{"compound": "Cu4CdZnSn2S8", "space_group": "P-42m", "system": "(102) surface, ending in half a plane of S over Cu2ZnSnS2, from the bulk band edges", "method": "DFT-HSE06", "ionization potential [eV]": 5.92}
{"compound": "triclinic Mn3Fe4V6O24 (010)", "space_group": "P-1", "system": "outermost layer O (out of FeO3), subsurface FeO2 (out of FeO3) and V, from the bulk band edges", "method": "DFT-HSE06", "ionization potential [eV]": 7.05}
{"compound": "triclinic Na2Ir(OH)6 (010)", "space_group": "P-1", "system": "outermost layer H, subsurface O, from the bulk band edges", "method": "DFT-HSE06", "ionization potential [eV]": 4.71}
{"compound": "monoclinic Ag2HfTe3 (40-1)", "space_group": "C2/m", "system": "outermost layer Te, subsurface a half layer of Ag and Te, from the bulk band edges", "method": "DFT-HSE06", "ionization potential [eV]": 5.15}